DFT results

[r2SCAN on r2SCAN+rVV10 geometries] hydrogenated amorphous silicon-carbon alloy (a-SiC:H) with 42 at.% H (model composition Si40C44H60), reaction Si-H + H2 → Si-H + H2 of one molecule with one Si-H bond, for a single 1.48 Å bond judged typical, the attacked silicon binding hydrogen at 1.48 Å and three carbon atoms at 1.84, 1.88 and 1.95 Å, the leaving hydrogen binding 1 Si (remark: barely checked against measurements; the glass is a bond-switching model; other bonds change too; probably about 0.2 eV too low, to judge by coupled cluster on molecules): transition-state energy (relative to the free gas and the empty glass) = 2.89 eV, activation barrier (from the molecule's lowest state beside the bond) = 2.71 eV
[r2SCAN+rVV10 + transition-state theory with a kT/h prefactor] Si dangling bond backed by two Si and one O near the SiO2/Si0.75Ge0.25(001) interface, with the Si0.75Ge0.25 strained to Si, 0.7 Å into the Si0.75Ge0.25 from interface 2, total charge 0, reaction: Si• + HF → Si-F + H (remark: one path at one site in one model; the released atom ends up bonded, not free; not checked against measurements): log10 of the zero-point-corrected forward rate per second (at 125 °C) = 5.3, log10 of the zero-point-corrected forward rate per second (at 400 °C) = 8.6, log10 of the zero-point-corrected reverse rate per second (at 125 °C) = -7.7, log10 of the zero-point-corrected reverse rate per second (at 400 °C) = 1.0
[ωB97M-V/SMD//B3LYP-D4] oxidative reaction between the HO2⁻ ion and the Si–H bond of Si(SiH3)F2–H (a molecular model of silicon) in aqueous medium, 3 additional explicit water molecules, 1 M etchant, stepwise oxidation (remark: this method missed its lab check): electronic energy of the reactant complex relative to the separated reactants = -36.6 kJ/mol, electronic energy of the intermediate relative to the separated reactants (adduct) = -114.8 kJ/mol, electronic energy of the product complex relative to the separated reactants = -575.6 kJ/mol
[harmonic transition-state theory on r2SCAN+rVV10//rev-vdW-DF2] the reaction BH2OC(CH3)(CHC(CH3)(O))* → BHOC(CH3)(CHC(CH3)(O))* + H* on Rh(211) (remark: the same calculation in rev-vdW-DF2 missed its lab check on barriers; the slab's lower magnetic state isn't used): log10 of the forward rate constant in s⁻¹ (200 °C) = 10.4, log10 of the forward rate constant in s⁻¹ (300 °C) = 10.9, log10 of the forward rate constant in s⁻¹ (400 °C) = 11.2, log10 of the reaction probability per collision from the gas (300 °C) = 0.0
[r2SCAN] 4H-SiC (P63mc), B interstitial, 4H phase, in the +3 charge state (remark: such values missed their lab check; the frozen core may make Si's shifts 10 to 20% too large): initial-state Si 2p binding-energy shift from the perfect crystal (mean over 6 atoms 2.3 Å from the defect's centre) = 1.69 eV
[RPA+rSE@PBEsol//r2SCAN+rVV10] HCl adsorbed on H-terminated Ge(100)-(2×1) with one H per dimer atom, molecularly adsorbed at 0.78 per nm² (remark: not checked against measurements): adsorption energy (negative if bound) = -0.20 eV
[binary-encounter-Bethe (BEB) theory on Hartree-Fock orbitals with an ωB97M-V threshold] gaseous SnMe(NH2)2, name: diamido(methyl)tin (remark: not checked against measurements): peak total electron-impact ionization cross section = 12.2 Å², electron energy at the peak of the ionization cross section = 70 eV
[r2SCAN+rVV10] Si(100)-(2×1):H with one H per dimer atom, reaction Ru(C6H6)(chd) → Ru(C6H6)* + chd (Ru(C6H6)(chd) = (benzene)(1,3-cyclohexadiene)ruthenium), slab cell with a surface area of 1.18 nm² (remark: not checked against measurements): reaction energy (from the separated reactants to the separated products) = 0.23 eV
[optB88-vdW//rev-vdW-DF2] IrF* dissociation to Ir* and F* on the Ir(211) surface (remark: this method puts whole depositions too far uphill): reaction energy (each species adsorbed separately) = 0.38 eV
[RPBE//rev-vdW-DF2] surface reaction NH3* + F* → NH2* + HF* on the Ru/Si-terminated (110) surface of CsCl-type RuSi: activation barrier from the separately adsorbed reactants = 1.39 eV
[PBEsol ΔSCF on r2SCAN+rVV10 geometries] clean C54-TiSi2(001), surface Ti atom (bonded to 8 Si, and to Cl of the adsorbate; 0.1 Å above the adsorbate-free surface's top heavy atom; one of 2 alike) beside intact adsorbed ZrCl4, areal coverage of 0.64 per square nanometer (remark: its lab check passed, but had no case like this; the thin slab distorts; the surface is metastable, as it has a lower form; partly dissociated, with a bond stretched by over 18%): core-level Ti 2p3/2 binding-energy shift (relative to the substrate's own line) = 0.68 eV
[ωB97X-D3(BJ)] gaseous SeOF4⁻, doublet, anion of: tetrafluorooxoselenium: Hirshfeld charge on the Se atom = 0.55 e, Hirshfeld charge on the O atom = -0.43 e, Hirshfeld charge on each F atom = -0.28 e, Hirshfeld spin population on the Se atom = 0.35, Hirshfeld spin population on the O atom = 0.02, Hirshfeld spin population on each F atom = 0.16